formula	symmetry	system	theory	remark	result
FePtAl2	P4/mmm, no. 123	-	mBEEF	-	calculated VBM–CBM gap 0.0 eV
SnB2O3Br2	P31m	-	r2SCAN+rVV10	-	formation energy from the elements -1.5 eV per atom
HfTe2	P63mc	-2% biaxial strain in the (0001) plane	rVV10	without LO-TO splitting	highest optical phonon frequency at Γ 181 cm⁻¹
GaAl5P6	C222	-	PET-OMAD-S (machine-learned potential)	without LO-TO splitting	highest optical phonon frequency at Γ 442 cm⁻¹
Sr3Al2As4	C2/c, no. 15	+1.5% biaxial strain in the (100) plane, other dimensions held	r²SCAN	-	strain energy per atom 4.413 meV/atom; mean in-plane stress σ∥ (positive = tensile) 1.679 GPa
GaAl3N3P	Cm	-3% biaxial strain in the (010) plane	PET-MAD-S 1.6 (machine-learned potential)	-	wavenumber of the lowest-lying optical phonon at the Brillouin zone centre (negative if imaginary) 159.4 cm⁻¹
LaScPt2	Amm2, no. 38	-	optB86b-vdW	-	D(E) averaged from about 0.2 eV below to about 0.2 eV above EF 0.711 states/eV per atom; Fermi-surface average of vF 3.884 10⁵ m/s
cadmium metastannate	R-3c, no. 167	-	PET-OMat-S (machine-learned potential)	-	Debye temperature derived from elastic moduli 410.5 K